DFT results

InGaZnO$_4$ with an amorphous structure, In atom (bonded to 5 O; to 6 O without the defect; 2.27 Å from the defect) at an O vacancy (charge 0; the missing O was bonded to 3 In and 1 Zn; nearest metals Zn at 1.6 Å, In at 2.0 Å, In at 2.3 Å, In at 2.5 Å and Zn at 3.0 Å) by r²SCAN (remark: such values missed their lab check, which had only other elements; a learned potential made the glass) -> ¹¹⁵In NMR quadrupolar coupling parameter C_Q -238 MHz, quadrupolar asymmetry parameter η$_Q$ 0.09